First-principles data

| Compound | Case | Theory | Remark | Binding energy Eb of the fluorine 1s level with respect to the vacuum level of the surface without adsorbates (calibrated to one measured line) [eV] |
|---|---|---|---|---|
| surface-hydroxylated m-HfO2(001) (7.6 OH_br/nm²) | F atom (bonded to Si; F-Si 1.64 Å) of intact adsorbed SiF4, adsorption density 0.95 nm⁻² | PBEsol ΔSCF on r²SCAN+rVV10 geometries | its lab check passed, but had no case like this | 690.62 |